Computed values

r²SCAN gives ordered Hf1.5Zr0.5Si in Fmm2 a C11 of 280 GPa, a C12 of 78.2 GPa, a C13 of 78.0 GPa, a C22 of 274 GPa, a C23 of 81.9 GPa and a C33 of 264 GPa.

r2SCAN+rVV10 predicts that Ga4Bi3As in P-43m has a C11 of 76.0 GPa, a C12 of 37.1 GPa and a C44 of 35.4 GPa.